| Crystal | Space group | Theory | B0 [GPa] |
|---|---|---|---|
| cubic Be4Ge5Sb6Te | #216 | DFT-r2SCAN | 59 |
| hexagonal Zr2WRe3 | #194 | DFT-PBEsol | 258 |
| monoclinic Mn4HTe2Br3 | #4 | r2SCAN+rVV10 | 17 |
| monoclinic Ni7Fe10O24 | #12 | DFT-r2SCAN | 185 |
| trigonal Pb2BiO6 | #147 | DFT-r2SCAN | 100 |
| rhombohedral FeVO3 | #161 | r2SCAN+U | 219 |
| monoclinic AgVP2O7 | #14 | r2SCAN+U | 95 |
| tetragonal AgCrO4 | #85 | r2SCAN+U | 15 |
| Cu2Au2O3 | I41/amd | r2SCAN+rVV10 | 144 |
| hexagonal PaIr3B2 | #191 | DFT-PBEsol | 298 |
| triclinic Na4Fe3OsO12 | #2 | r2SCAN+U | 119 |
| cubic Cr3Al2C | #213 | DFT-r2SCAN | 130 |